Calculated properties

Crystal, Space group, System, Method, Result
Ba₃Ti₂O₇, I4/mmm, element: Ti, harmonic phonons in HSE06 (as a correction to r2SCAN's), "minimum Γ-point optical mode frequency with the HSE06 hybrid functional (imaginary modes negative) -178 1/cm; HSE06 highest zone-center phonon frequency without the non-analytical correction 622 1/cm; phonon ω_min over cell-doubling q (HSE06, < 0 if imaginary) -179 1/cm; minimum phonon frequency ω_min from the HSE06 hybrid functional (negative if imaginary, otherwise 0) -179 1/cm; maximum phonon frequency (HSE06) 751 1/cm"
Li₇NbO₆, P1, element: Li, harmonic phonons in HSE06 (as a correction to r2SCAN's), "minimum Γ-point optical mode frequency with the HSE06 hybrid functional (imaginary modes negative) 161 1/cm; HSE06 highest zone-center phonon frequency without the non-analytical correction 753 1/cm; phonon ω_min over cell-doubling q (HSE06, < 0 if imaginary) 70 1/cm; minimum phonon frequency ω_min from the HSE06 hybrid functional (negative if imaginary, otherwise 0) 0 1/cm; maximum phonon frequency (HSE06) 819 1/cm; HSE06 mean phonon frequency ⟨ω⟩ 413 1/cm"